{"formula": "CsNaHgBi", "sg": "R3m", "xc": "PET-OMat-S (machine-learned potential)", "shear modulus (Hill average) [GPa]": 3.02, "Young's modulus (Hill average) [GPa]": 7.93, "elastic constant C11 [GPa]": 20.51, "elastic constant C12 [GPa]": 12.28, "elastic constant C13 [GPa]": -1.63, "elastic constant C33 [GPa]": 12.65}
{"formula": "CaYFe₂O₅", "sg": "P4/mmm", "xc": "PET-OMat-S (machine-learned potential)", "shear modulus (Hill average) [GPa]": 46.72, "Young's modulus (Hill average) [GPa]": 124.3, "elastic constant C11 [GPa]": 218.5, "elastic constant C12 [GPa]": 160.4, "elastic constant C13 [GPa]": 68.54, "elastic constant C33 [GPa]": 140.2}